- molybdenum (Mo) (Im-3m), in shear on (112) along [-1-11], other stresses relaxed: GGA-PBEsol Cauchy shear stress at 19.2% shear strain 16.2 GPa, Cauchy shear stress at 21% shear strain 15.5 GPa
- tungsten silicide (WSi<sub>2</sub>) (I4/mmm), C11b structure, in shear on (013) along [100], other stresses relaxed: GGA-PBEsol Cauchy shear stress at 1.4% shear strain 2.97 GPa, Cauchy shear stress at 3.5% shear strain 7.38 GPa, Cauchy shear stress at 7% shear strain 14.3 GPa, Cauchy shear stress at 10.5% shear strain 20.3 GPa, Cauchy shear stress at 14% shear strain 25.2 GPa, Cauchy shear stress at 17.5% shear strain 28.4 GPa
- aluminium nitride (AlN) (P6<sub>3</sub>mc), wurtzite structure, under a constant hydrostatic tension of 2 GPa, in shear on (0001) along [1-100], other stresses relaxed, stress and strain counted from the hydrostatic state: r²SCAN Cauchy shear stress at 1.4% shear strain 1.73 GPa, Cauchy shear stress at 3.5% shear strain 4.28 GPa, Cauchy shear stress at 7% shear strain 8.35 GPa, Cauchy shear stress at 10.5% shear strain 12.0 GPa, Cauchy shear stress at 14% shear strain 15.2 GPa, Cauchy shear stress at 17.5% shear strain 17.9 GPa
- rhodium aluminide (RhAl) (Pm-3m), in shear on (112) along [-1-11], other stresses relaxed: GGA-PBEsol Cauchy shear stress at 1.4% shear strain 1.40 GPa, Cauchy shear stress at 3.5% shear strain 2.86 GPa, Cauchy shear stress at 7% shear strain 4.22 GPa, Cauchy shear stress at 10.5% shear strain 5.95 GPa, Cauchy shear stress at 14% shear strain 7.62 GPa, Cauchy shear stress at 17.5% shear strain 9.20 GPa